Calculated properties

transition-state theory on r²SCAN+rVV10 run on P2O5-SiO2 glass with an atomic ratio Si:P of 8:1 (model composition Si32P4O74), one H2 molecule (remark: not checked against measurements; the glass is a bond-switching model; uncertain by an order of magnitude or more; a real film may be far more permeable) finished: log10 of the permeability in mol/(m s Pa) (dilute gas, 25 °C, median over 5 cells) = -20.7, log10 of the permeability in mol/(m s Pa) (dilute gas, 200 °C, median over 5 cells) = -17.9, log10 of the permeability in mol/(m s Pa) (dilute gas, 400 °C, median over 5 cells) = -16.5, log10 of the permeability in mol/(m s Pa) (dilute gas, 900 °C, median over 5 cells) = -14.9